- Ti on Hf's site in amorphous Hf41Si11N48, mean over sites: r2SCAN (remark: not checked against measurements; a learned potential made the glass; sites were chosen for an easy hop of the host's atom) binding energy to a neighbouring Hf vacancy (positive if they attract) -0.30 eV, barrier to hop into a neighbouring Hf vacancy 1.18 eV, activation energy of the vacancy hop relative to Hf's own (barrier difference less binding) -0.32 eV
- Li on Hf's site in amorphous Hf41Si11N48, mean over sites: RPBE on r²SCAN geometries (remark: not checked against measurements; a learned potential made the glass; sites were chosen for an easy hop of the host's atom) binding energy to a neighbouring Hf vacancy (positive if they attract) -0.63 eV, barrier to hop into a neighbouring Hf vacancy 0.20 eV, activation energy of the vacancy hop relative to Hf's own (barrier difference less binding) -0.99 eV
- Ir substituting for Hf in amorphous Hf₄₁Si₁₁N₄₈, averaged over sites: PBEsol on r²SCAN geometries (remark: not checked against measurements; a learned potential made the glass; some hops don't start from their lowest state; only 1 site gave a value; sites were chosen for an easy hop of the host's atom) binding energy to a neighbouring Hf vacancy (positive if they attract) -0.50 eV, activation energy of the vacancy hop relative to Hf's own (barrier difference less binding) -0.07 eV